CoCu (11$\bar{2}$0) (P$\bar{6}$m2), thickness t = 4.9 Å; DFT (PBEsol); calculated bandgap energy 0.00 eV
Hf$_5$NbC$_2$N$_4$ (P$\bar{3}$m1), Zr$_\text{Hf}$ center (site 1 of 3), doped with 20% zirconium; DFT (PBEsol); DOS near E$_F$ (about ±0.4 eV) 0.296 states/eV per atom